DFT results

| Formula | Symmetry | Case | Functional | Remark | Result |
|---|---|---|---|---|---|
| RhZnLaGe₂ | I4̄m2 | neutral V_Rh defect, 25-atom cell, chemical potentials of the pure elements | GGA-PBEsol | - | energy of formation 1.33 eV |
| SnPbS₂ | P1̄ | neutral V_Pb defect, 32-atom cell, chemical potentials of the pure elements | LDA | doubtful: it includes the strain energy of another functional's geometry | energy of formation 1.55 eV |
| Ge | P3̄m1 | - | HSE06 | - | theoretical maximum bandgap in the neighbourhood of the Fermi energy 0.622 eV; theoretical energy gap between occupied and unoccupied states 0.622 eV |
| (1 1 0) Bi₂SnMg surface | I4̄2d | 14.2 Å thin film | GGA-PBEsol | - | electron affinity χ 4.27 eV |
| PdBaI₄O₁₂ | P1 | Sn_I defect (site 3 of 4), doped with 25% tin | LDA | - | net spin magnetic moment per cell 1 μB; largest single-site spin moment (m_max) 0.403 μB |
| ZnPd₉Zr₂ | P4/mmm | Ta_Zr defect, site fraction 1/4 | r²SCAN | - | DOS near E_F (about ±0.4 eV) 0.390 states/eV per atom |
| Ag3In | C2/m | Sn substituting for In, 1 in 8 | GGA-PBEsol | - | ΔE_sub 0.19 eV |
| Bi₂SnIn₂ | C2/m | - | GGA-PBEsol | doubtful | formation energy from the elements 0.01 eV/atom |
| Zr4Ta2C5 | C2/m | - | LDA | doubtful: it includes the strain energy of another functional's geometry | formation energy from the elements -0.87 eV/atom |
| AlInAsSb | Cm | neutral V_In defect (next to 3 As and 1 Sb), 32-atom cell, chemical potentials of the pure elements | GGA-PBEsol | doubtful | energy of formation 2.68 eV |
| CaPd2PAs | I4mm | (100) surface, 8.4 Å film | rMS-RPBEl | - | work function φ 3.85 eV |
| (0 0 1) Ni₄S surface | P4̄2₁c | 7.5 Å thin film | GGA-PBEsol | - | DOS near E_F (about ±0.2 eV) 1.373 states/eV per atom |
| AuNiPdMn | I4̄m2 | Ag_Ni defect, site fraction 1/8 | mBEEF | doubtful | DOS near E_F (about ±0.4 eV) 0.487 states/eV per atom; spin polarisation in the vicinity of the Fermi level -1.52 %; largest single-site spin moment (m_max) 4.134 μB |
| VMo₃S₆Se₂ | P6̄m2 | - | rVV10 | - | DOS near E_F (about ±0.4 eV) 0.127 states/eV per atom; spin polarisation in the vicinity of the Fermi level -10.26 %; largest single-site spin moment (m_max) 0.882 μB |
| (0 1 0) AlZnCu₄ surface | C2/m | 3.5 Å thin film | r²SCAN+D3(BJ) | - | theoretical bandgap energy 0.00 eV |
| Cd2HgS3 | P3m1 | (11-20) surface, 4.1 Å film | SCAN | - | ionization potential (IP) 6.05 eV |
| Fe3PdNi6 | P21/m | (010) surface, 8.1 Å film | EAM (force field) | - | specific surface energy 1.57 J/m2 |
| (0 0 1) InIrO₄ surface | P2₁/c | 7.8 Å thin film | GGA-PBEsol | doubtful: the smearing may have much effect on the result | work function φ 5.68 eV |
| CuNi₈ | I4/mmm | neutral Cu_Ni defect (next to 2 Cu and 10 Ni), 27-atom supercell | r²SCAN+rVV10 | - | DOS near E_F (about ±0.4 eV) 1.128 states/eV per atom; spin polarisation in the vicinity of the Fermi level -73.54 %; net spin magnetic moment per cell 16.51 μB; largest single-site spin moment (m_max) 0.784 μB |
| (101̄0) Bi₂ZnO₆ surface | P3̄1m | 9.5 Å thin film | optPBE-vdW | doubtful: it includes the strain energy of another functional's geometry | specific surface energy 1.36 J/m2 |
| WPt8 | I4/mmm | Ag substituting for Pt (next to 10 Pt and 2 W), 1 in 24 | r²SCAN+SOC | doubtful: it includes the strain energy of another functional's geometry | ΔE_sub 0.59 eV |
| B₂AlIn₅Sb₄As₄ | Imm2 | - | PET-OMat-S (machine-learned potential) | - | longitudinal wave velocity of the polycrystalline aggregate 4.036 km s⁻¹; speed of sound (shear waves, polycrystal) 2.189 km s⁻¹; Debye temperature from elastic wave velocities 241.6 K |
| ZnAg₂Pt₆ | Fmmm | - | GGA-PBEsol | - | DOS near E_F (about ±0.4 eV) 0.894 states/eV per atom |
| GaO | Imm2 | - | r²SCAN | - | lattice parameter along the a axis 3.082 Å; b-axis length 8.151 Å; unit cell dimension c 4.870 Å; volumetric mass density 4.653 g/cm^3; mean nearest-neighbour distance 1.891 Å; shortest interatomic distance 1.891 Å |